Calculated properties

Q: What does r2SCAN with spin-orbit coupling give for Pb4AuRb3 (Pmmn) (temperature: 300, doping: 20)?
A: The inertial (conductivity) effective mass at 300 K with 10²⁰ electrons/cm³ is 0.69 m₀, the maximum n-type power factor at 300 K (τ = 10 fs) is 8.4 μW/(cm K²), the n-type PF_max (best axis, 300 K, τ = 10 fs) is 14.2 μW/(cm K²), the inertial (conductivity) effective mass at 300 K with 10²⁰ holes/cm³ is 1.04 m₀, the maximum p-type power factor at 300 K (τ = 10 fs) is 12.3 μW/(cm K²) and the best-axis power factor S²σ at optimal hole doping at 300 K for a relaxation time of 10 fs is 26.4 μW/(cm K²).

Task: estimate the r2SCAN with spin-orbit coupling result for In5TlSe7 (P21/m) (temperature: 300, doping: 20).
Answer: inertial (conductivity) effective mass at 300 K with 10²⁰ electrons/cm³ 0.43 m₀, maximum n-type power factor at 300 K (τ = 10 fs) 3.1 μW/(cm K²), n-type PF_max (best axis, 300 K, τ = 10 fs) 5.3 μW/(cm K²), inertial (conductivity) effective mass at 300 K with 10²⁰ holes/cm³ 0.66 m₀, maximum p-type power factor at 300 K (τ = 10 fs) 2.9 μW/(cm K²) and best-axis power factor S²σ at optimal hole doping at 300 K for a relaxation time of 10 fs 4.4 μW/(cm K²)

Task: estimate the r2SCAN with spin-orbit coupling result for KAlSb4 (Pnma) (temperature: 300, doping: 20).
Answer: inertial (conductivity) effective mass at 300 K with 10²⁰ electrons/cm³ 0.24 m₀, maximum n-type power factor at 300 K (τ = 10 fs) 4.4 μW/(cm K²), n-type PF_max (best axis, 300 K, τ = 10 fs) 8.8 μW/(cm K²), inertial (conductivity) effective mass at 300 K with 10²⁰ holes/cm³ 0.45 m₀, maximum p-type power factor at 300 K (τ = 10 fs) 3.3 μW/(cm K²) and best-axis power factor S²σ at optimal hole doping at 300 K for a relaxation time of 10 fs 6.4 μW/(cm K²)

Q: What does DFT-r2SCAN give for FeSi-type cobalt monosilicide (temperature: 300, doping: 20)?
A: The inertial (conductivity) effective mass at 300 K with 10²⁰ electrons/cm³ is 0.79 m₀, the Nv*K* for electrons (n = 10²⁰ cm⁻³, T = 300 K) is 1.6, the inertial (conductivity) effective mass at 300 K with 10²⁰ holes/cm³ is 2.38 m₀ and the p-type Fermi surface complexity factor Nv*K* at 10²⁰ cm⁻³ and 300 K is 4.7.

Task: estimate the r2SCAN with spin-orbit coupling result for chalcopyrite BeGeAs2 (temperature: 300, doping: 20).
Answer: inertial (conductivity) effective mass at 300 K with 10²⁰ electrons/cm³ 0.43 m₀, maximum n-type power factor at 300 K (τ = 10 fs) 4.8 μW/(cm K²), n-type PF_max (best axis, 300 K, τ = 10 fs) 5.7 μW/(cm K²), inertial (conductivity) effective mass at 300 K with 10²⁰ holes/cm³ 0.39 m₀, maximum p-type power factor at 300 K (τ = 10 fs) 6.6 μW/(cm K²) and best-axis power factor S²σ at optimal hole doping at 300 K for a relaxation time of 10 fs 6.7 μW/(cm K²)